Simulation summary

We ran ωB97M-V//r2SCAN+rVV10 on the reaction Ga* + 3 HCOOH(g) → Ga vacancy holding 3 H + Ga(HCOO)3(g) at a top Ga atom (originally bonded to 3 O) on clean β-Ga2O3(010) surface (simulation cell with a 1.37 nm² cross-section parallel to the surface) (remark: r2SCAN+rVV10 missed its lab check on which materials etch; the surface is metastable, as it has a lower form) and found that its overall reaction energy per atom removed is -3.35 eV.